| Compound | Space group | Functional | Theoretical band gap [eV] |
|---|---|---|---|
| Rb5AuO2Se | P4/mmm | HSE06 hybrid DFT | 2.42 |